formula  space group  theory  result
Y3ThRu4  R-3m  r2SCAN  ρ × λ (worst axis) 15.8 ×10⁻¹⁶ Ω m²
Pd6CuSn2  P42/mnm  r2SCAN  ρ × λ (worst axis) 13.1 ×10⁻¹⁶ Ω m²
Ca3PdN  Pmma  r2SCAN  ρ × λ (worst axis) 77.5 ×10⁻¹⁶ Ω m²; transport spin polarization -11 %
MgNi6Al5  Immm  r2SCAN  ρ × λ (worst axis) 9.10 ×10⁻¹⁶ Ω m²
LaY4Sb5  Immm  r2SCAN+rVV10  ρ × λ (worst axis) 85.9 ×10⁻¹⁶ Ω m²
Sr2Mg3  Fdd2  r2SCAN  ρ × λ (worst axis) 29.7 ×10⁻¹⁶ Ω m²
Cr3N2  R-3c  r2SCAN  ρ × λ (worst axis) 30.4 ×10⁻¹⁶ Ω m²; transport spin polarization 32 %
Ta2NbTe6  C2/m  r2SCAN+rVV10  ρ × λ (worst axis) 101 ×10⁻¹⁶ Ω m²
Ca4Rh2Ag  I4/mmm  r2SCAN  ρ × λ (worst axis) 20.1 ×10⁻¹⁶ Ω m²
TiAgAl  Imma  r2SCAN  ρ × λ (worst axis) 17.6 ×10⁻¹⁶ Ω m²; transport spin polarization -4 %
La2TaS6  P21/c  r2SCAN  ρ × λ (worst axis) 92.2 ×10⁻¹⁶ Ω m²
MgPt2Si2  C2/m  r2SCAN  ρ × λ (worst axis) 23.0 ×10⁻¹⁶ Ω m²